HSE predicts that SrScCuTe3 (Cmcm, No. 63) has a unit-cell parameter a of 4.264 angstrom, a b-axis lattice constant of 14.37 angstrom, a c-axis lattice parameter of 10.94 angstrom, a D_calc of 5.739 g/cm³, a mean nearest-neighbour (NN) spacing of 2.801 angstrom and an average bond length from Cu to its 4 closest atoms of 2.628 angstrom.
r²SCAN predicts that an In atom occupying a Sn lattice site in Zr5Pb3Sn (P63/mcm, No. 193) (on 1 of 4 sublattice sites) has a unit-cell parameter a of 8.922 angstrom, a c-axis lattice parameter of 6.021 angstrom, an average bond length at the dopant site (8 nearest neighbors) of 2.931 angstrom and a relative change in volume per atom of -0.118 %.
r²SCAN predicts that La2Au3Ag (Fmmm, No. 69) has a unit-cell parameter a of 7.450 angstrom, a b-axis lattice constant of 9.547 angstrom and a c-axis lattice parameter of 16.43 angstrom.
GGA-PBEsol predicts that diiron triselenide (R-3c, No. 167) has a unit-cell parameter a of 6.105 angstrom, a c-axis lattice parameter of 14.47 angstrom, a D_calc of 7.437 g/cm³, a mean nearest-neighbour (NN) spacing of 2.345 angstrom and an average bond length from Se to its 4 closest atoms of 2.353 angstrom.
r²SCAN predicts that a B atom occupying a C lattice site (site 2 of 6) in Ta3TiV2C6 (P3m1, No. 156) (on 1 of 24 sublattice sites) has a unit-cell parameter a of 3.086 angstrom, a c-axis lattice parameter of 14.99 angstrom, an average bond length at the dopant site (6 nearest neighbors) of 2.218 angstrom and a relative change in volume per atom of 0.470 %.
r²SCAN gives Pt substituting for Co in ZrCo4Pd (F-43m) (1 in 16) a unit-cell parameter a of 6.851 angstrom, an average bond length at the dopant site (6 nearest neighbors) of 2.529 angstrom and a relative change in volume per atom of 2.166 %.
r²SCAN predicts that Ir substituting for Pt in FePtSb6 (C2/m) (1 in 4) has a unit-cell parameter a of 13.06 angstrom, a b-axis lattice constant of 9.234 angstrom, a c-axis lattice parameter of 9.237 angstrom, an average bond length at the dopant site (6 nearest neighbors) of 2.634 angstrom and a relative change in volume per atom of -0.065 %.
r²SCAN gives Ti substituting for Ga in hexagonal YGaO3 (P63cm) (1 in 6) a unit-cell parameter a of 6.076 angstrom, a c-axis lattice parameter of 11.63 angstrom, an average bond length at the dopant site (5 nearest neighbors) of 2.002 angstrom and a relative change in volume per atom of 0.798 %.
r²SCAN+D3(BJ) gives an As atom occupying a Se lattice site in SiSSe (Cmmm, No. 65) (on 1 of 16 sublattice sites) a unit-cell parameter a of 8.404 angstrom, a b-axis lattice constant of 10.04 angstrom, a c-axis lattice parameter of 3.514 angstrom, an average bond length at the dopant site (2 nearest neighbors) of 2.358 angstrom and a relative change in volume per atom of -0.148 %.
r²SCAN+D3(BJ) gives GaAlSe3 (C2/m, No. 12) a unit-cell parameter a of 12.85 angstrom, a b-axis lattice constant of 3.670 angstrom, a c-axis lattice parameter of 10.41 angstrom, a D_calc of 4.532 g/cm³, a mean nearest-neighbour (NN) spacing of 2.398 angstrom and a conventional unit cell angle β of 95.14 deg.
r²SCAN gives MgNi6Ga8 (R-3, No. 148) a unit-cell parameter a of 7.036 angstrom and a c-axis lattice parameter of 14.50 angstrom.
r²SCAN predicts that Cu substituting for Pd in ZrPdSi (Pnma) (25% Cu) has a unit-cell parameter a of 6.605 angstrom, a b-axis lattice constant of 3.903 angstrom, a c-axis lattice parameter of 7.550 angstrom, an average bond length at the dopant site (12 nearest neighbors) of 2.816 angstrom and a relative change in volume per atom of -1.184 %.
r²SCAN gives Zn substituting for Cu in Pd2Cu (I4/mmm) (1 in 9) a unit-cell parameter a of 2.751 angstrom, a c-axis lattice parameter of 10.98 angstrom, an average bond length at the dopant site (12 nearest neighbors) of 2.666 angstrom and a relative change in volume per atom of 0.330 %.
r²SCAN predicts that Ta8Zn (I4/mmm, No. 139) has a unit-cell parameter a of 9.638 angstrom and a c-axis lattice parameter of 3.419 angstrom.
r²SCAN gives CdZn2Se3 (I-4m2) a unit-cell parameter a of 4.097 angstrom and a c-axis lattice parameter of 17.62 angstrom.
r²SCAN gives a Li atom occupying a Ti lattice site (12-fold site) in Ti5Se4 (I4/m, No. 87) (x_Li = 6.67%) a unit-cell parameter a of 9.622 angstrom, a c-axis lattice parameter of 3.537 angstrom, an average bond length at the dopant site (12 nearest neighbors) of 2.781 angstrom and a relative change in volume per atom of -0.048 %.